We ran r2SCAN meta-GGA on Ga4PAsBiSb (space group Cm, #8) (m/n superlattice, m = 1, n = 1) and found that its average distance from Sb to its 4 nearest neighbors is 2.606 Å and its average distance from Bi to its 4 nearest neighbors is 2.668 Å.

We ran DFT (PBE) on In2GaAlSb4 (space group Pm) and found that its average distance from Sb to its 4 nearest neighbors is 2.786 Å.

When MoWP2Sb2 (space group Cm, #8) is calculated with r2SCAN meta-GGA, the average distance from Sb to its 4 nearest neighbors is 2.746 Å.

We ran DFT (PBE) on Ga2In2P2SbAs (space group Pmm2, #25) (m/n superlattice, m = 2, n = 2) and found that its average distance from Sb to its 4 nearest neighbors is 2.718 Å.